Crystal	Space group	System	lab value	Method	Remark	Calculated Eg [eV]
SrMg2PtIn	I4mm	(100)-oriented surface, 10.9 Å film	-	SOGGA	-	0.0
triclinic CuWO4	P-1	(110)-oriented surface, 10.3 Å film	bulk CuWO4 (P-1): band gap 2.25 eV	HSE	not the ground state; doubtful: two programs disagree under PBEsol	2.9